* Ca$_{3}$Mg$_{3}$Ni$_{4}$O$_{12}$ (Cmmm, #65): DFT-r2SCAN mean distance from Mg to its nearest neighbour 2.054 Å